Computed values

zinc telluride, Cu replacing Zn, total spin moment of 1 μB in the 0 charge state and 0 μB in the -1 charge state / HISS (remark: such values missed their lab check) / effective phonon energy ħΩ in charge state 0, along the 0/-1 configuration coordinate 10 meV / ΔE_rel at q = -1, initial geometry q = 0 0.11 eV / Huang–Rhys factor for lattice relaxation after the charge-state change 0 → -1, evaluated in charge state -1 7.3 / effective phonon energy ħΩ in charge state -1, along the 0/-1 configuration coordinate 12 meV / free-to-bound emission linewidth at 0 K (electron capture in charge state 0) 0.10 eV
beta-gallium(III) oxide [C2/m], defect pair of F replacing O and the Ga vacancy, 4 O around the Ga site (mean 1.84 Å) and 3 Ga around the O site (mean 1.91 Å), M = 2 μ_B for charge 0, 1 μ_B for charge -1 / r2SCAN (remark: such values missed their lab check) / effective phonon energy ħΩ in charge state 0, along the 0/-1 configuration coordinate 29 meV / ΔE_rel at q = -1, initial geometry q = 0 1.04 eV / Huang–Rhys factor for lattice relaxation after the charge-state change 0 → -1, evaluated in charge state -1 24 / effective phonon energy ħΩ in charge state -1, along the 0/-1 configuration coordinate 37 meV / free-to-bound emission linewidth at 0 K (electron capture in charge state 0) 0.51 eV
wurtzite GaN [P63mc], Sc on Ga's site next to interstitial N, net spin 1 μB at charge +2 and 2 μB at charge +1 / DD-r²SCAN (remark: such values missed their lab check) / effective phonon energy ħΩ in charge state +2, along the +2/+1 configuration coordinate 42 meV / ΔE_rel at q = +1, initial geometry q = +2 1.64 eV / Huang–Rhys factor for lattice relaxation after the charge-state change +2 → +1, evaluated in charge state +1 26 / effective phonon energy ħΩ in charge state +1, along the +2/+1 configuration coordinate 61 meV
ordered Hf0.5Zr0.5O2 [Pc], defect pair of the O vacancy and the Zr vacancy, at an O site coordinated by 1 Hf and 2 Zr (mean distance 2.11 Å), magnetic moment 0 μB in charge state 0 and 1 μB in charge state -1 / HSE06 (remark: one charge is never the lowest (negative U); such values missed their lab check) / effective phonon energy ħΩ in charge state 0, along the 0/-1 configuration coordinate 75 meV / ΔE_rel at q = -1, initial geometry q = 0 3.81 eV / Huang–Rhys factor for lattice relaxation after the charge-state change 0 → -1, evaluated in charge state -1 110 / effective phonon energy ħΩ in charge state -1, along the 0/-1 configuration coordinate 34 meV
monoclinic HfO2 [P21/c], Mg on Hf's site next to interstitial H, net spin 1 μB at charge 0 and 0 μB at charge -1 / r2SCAN (remark: one charge is never the lowest (negative U); such values missed their lab check) / effective phonon energy ħΩ in charge state 0, along the 0/-1 configuration coordinate 22 meV / ΔE_rel at q = -1, initial geometry q = 0 1.26 eV / Huang–Rhys factor for lattice relaxation after the charge-state change 0 → -1, evaluated in charge state -1 35 / effective phonon energy ħΩ in charge state -1, along the 0/-1 configuration coordinate 31 meV / free-to-bound emission linewidth at 0 K (electron capture in charge state 0) 0.60 eV
anatase titania [I4_1/amd], Ti vacancy, total spin moment of 1 μB in the -3 charge state and 0 μB in the -4 charge state / HSE06 (remark: one charge is never the lowest (negative U); such values missed their lab check) / effective phonon energy ħΩ in charge state -3, along the -3/-4 configuration coordinate 42 meV / ΔE_rel at q = -4, initial geometry q = -3 1.65 eV / Huang–Rhys factor for lattice relaxation after the charge-state change -3 → -4, evaluated in charge state -4 30 / effective phonon energy ħΩ in charge state -4, along the -3/-4 configuration coordinate 51 meV / free-to-bound emission linewidth at 0 K (electron capture in charge state -3) 0.69 eV
zinc-blende ZnS, antisite S on the Zn sublattice, total spin moment of 1 μB in the +1 charge state and 0 μB in the 0 charge state / r2SCAN (remark: one vibration describes it poorly; such values missed their lab check) / effective phonon energy ħΩ in charge state +1, along the +1/0 configuration coordinate 12 meV / Huang–Rhys factor for lattice relaxation after the charge-state change +1 → 0, evaluated in charge state 0 31 / effective phonon energy ħΩ in charge state 0, along the +1/0 configuration coordinate 20 meV
zinc(II) oxide, defect pair of Ag replacing Zn and the O vacancy, total spin moment of 1 μB in the +2 charge state and 0 μB in the +1 charge state / r2SCAN (remark: one vibration describes it poorly; one charge would lose its carrier to a band; such values missed their lab check) / effective phonon energy ħΩ in charge state +2, along the +2/+1 configuration coordinate 8 meV / Huang–Rhys factor for lattice relaxation after the charge-state change +2 → +1, evaluated in charge state +1 59 / effective phonon energy ħΩ in charge state +1, along the +2/+1 configuration coordinate 10 meV / free-to-bound emission linewidth at 0 K (electron capture in charge state +2) 0.30 eV
C-type scandia, Al replacing Sc, on Sc bonded to 6 O at 2.12 Å on average, magnetization 1 μB per cell at charge +1 and 0 μB per cell at charge 0, not the lowest-energy form at charge 0 / r2SCAN (remark: such values missed their lab check) / effective phonon energy ħΩ in charge state +1, along the +1/0 configuration coordinate 32 meV / ΔE_rel at q = 0, initial geometry q = +1 1.12 eV / Huang–Rhys factor for lattice relaxation after the charge-state change +1 → 0, evaluated in charge state 0 26 / effective phonon energy ħΩ in charge state 0, along the +1/0 configuration coordinate 37 meV / free-to-bound emission linewidth at 0 K (electron capture in charge state +1) 0.54 eV
cubic boron arsenide [F-43m], interstitial H, spin-polarized, total moment 1 μB at charge state 0 and 0 μB at charge state -1, not the lowest-energy structure but a metastable one at charge state 0 / r2SCAN (remark: such values missed their lab check) / effective phonon energy ħΩ in charge state 0, along the 0/-1 configuration coordinate 27 meV / ΔE_rel at q = -1, initial geometry q = 0 0.40 eV / Huang–Rhys factor for lattice relaxation after the charge-state change 0 → -1, evaluated in charge state -1 12 / effective phonon energy ħΩ in charge state -1, along the 0/-1 configuration coordinate 34 meV / free-to-bound emission linewidth at 0 K (electron capture in charge state 0) 0.26 eV
monoclinic ZrO2 [P21/c], Cu on Zr's site, net spin 2 μB at charge +1 and 1 μB at charge 0 / HSE06 (remark: the same atoms are lower as another defect; such values missed their lab check) / effective phonon energy ħΩ in charge state +1, along the +1/0 configuration coordinate 28 meV / ΔE_rel at q = 0, initial geometry q = +1 1.04 eV / Huang–Rhys factor for lattice relaxation after the charge-state change +1 → 0, evaluated in charge state 0 26 / effective phonon energy ħΩ in charge state 0, along the +1/0 configuration coordinate 33 meV / free-to-bound emission linewidth at 0 K (electron capture in charge state +1) 0.49 eV
IGZO [P2/m], defect pair of Li replacing Zn and interstitial F, cation-ordered structure, total magnetic moment 2 μB for q = 0 and 1 μB for q = -1 / HSE06 (remark: the same atoms are lower as another defect; such values missed their lab check) / effective phonon energy ħΩ in charge state 0, along the 0/-1 configuration coordinate 25 meV / ΔE_rel at q = -1, initial geometry q = 0 1.38 eV / Huang–Rhys factor for lattice relaxation after the charge-state change 0 → -1, evaluated in charge state -1 42 / effective phonon energy ħΩ in charge state -1, along the 0/-1 configuration coordinate 30 meV
alpha-quartz SiO2 [P3221], Hf on Si's site next to interstitial F, net spin 1 μB at charge 0 and 0 μB at charge -1, in a metastable form at charge -1 / r2SCAN (remark: such values missed their lab check) / effective phonon energy ħΩ in charge state 0, along the 0/-1 configuration coordinate 27 meV / ΔE_rel at q = -1, initial geometry q = 0 1.80 eV / Huang–Rhys factor for lattice relaxation after the charge-state change 0 → -1, evaluated in charge state -1 54 / effective phonon energy ħΩ in charge state -1, along the 0/-1 configuration coordinate 28 meV / free-to-bound emission linewidth at 0 K (electron capture in charge state 0) 0.72 eV
gallium(III) arsenide, antisite Ga on the As sublattice, total spin moment of 3 μB in the +1 charge state and 2 μB in the 0 charge state / r2SCAN (remark: the spin is unsure; one charge would lose its carrier to a band; such values missed their lab check) / effective phonon energy ħΩ in charge state +1, along the +1/0 configuration coordinate 15 meV / ΔE_rel at q = 0, initial geometry q = +1 0.22 eV / Huang–Rhys factor for lattice relaxation after the charge-state change +1 → 0, evaluated in charge state 0 11 / effective phonon energy ħΩ in charge state 0, along the +1/0 configuration coordinate 19 meV / free-to-bound emission linewidth at 0 K (electron capture in charge state +1) 0.16 eV